First-principles data

Within r2SCAN + T-matrix, the magnesium interstitial (Mg_i) in carbon (space group Fd-3m) (charge +2) (remark: not checked against measurements) is found to have a ν_res, lowest resonant scattering frequency of phonons, sharp or broad, from phase shifts of 11 THz.
Interstitial Fe in 4H-SiC (space group P63mc) (4H polytype, charge +2) was studied in PBEsol (partly with r2SCAN force constants) + T-matrix (remark: not checked against measurements; the defect's scattering is probably a little low; a charged defect's resonance can depend on the cell's size), where its ν_res, lowest resonant scattering frequency of phonons, sharp or broad, from phase shifts equals 9.3 THz.
A germanium-on-aluminum substitution (Ge_Al) in aluminum nitride (charge +1) was studied in HSE06 (partly with r2SCAN force constants) + T-matrix (remark: not checked against measurements; the defect's scattering is probably a little low; a charged defect's resonance can depend on the cell's size), where its ν_res, lowest resonant scattering frequency of phonons, sharp or broad, from phase shifts equals 6.7 THz.